DFT results

DFT (r2SCAN) gives monoclinic Sr$_{2}$InTcO$_{6}$ (strontium indium technetium oxide) in P2$_{1}$/c an enthalpy of formation of -2.37 eV/atom. DFT (r2SCAN) gives orthorhombic Sc$_{3}$InO (scandium indium oxide) in Cmcm an enthalpy of formation of -1.54 eV/atom. r2SCAN+rVV10 gives rhombohedral Ba$_{2}$AuAt in R-3m an enthalpy of formation of -1.11 eV/atom. DFT (r2SCAN) predicts that trigonal Sc-Rh-Ir compound Sc$_{3}$Rh$_{2}$Ir in P-3m1 has an enthalpy of formation of -1.10 eV/atom. DFT (r2SCAN) predicts that monoclinic Rb$_{2}$K$_{2}$IrO$_{4}$ (rubidium potassium iridium oxide) in C2/m has an enthalpy of formation of -1.37 eV/atom. DFT (r2SCAN) predicts that tetragonal Cr-Ni-Al compound CrNi$_{15}$Al$_{4}$ in P4/mmm has an enthalpy of formation of -0.34 eV/atom. DFT (r2SCAN) predicts that hexagonal MoRhP (molybdenum rhodium phosphide) in P-62m has an enthalpy of formation of -0.62 eV/atom. DFT (r2SCAN) gives orthorhombic Ti-Ta-Cr compound TiTaCr in Imma an enthalpy of formation of 0.18 eV/atom.